{"formula": "ordered Ga0.5Al0.5Sb", "sg": "P-4m2, #115", "case": "carbon-on-gallium substitution (C_{Ga}), an ordered alloy", "xc": "HSE06", "nearest-neighbor C-Sb distance (charge state +1) [Å]": 2.29, "C off-site displacement, q = +1 [Å]": 0.02}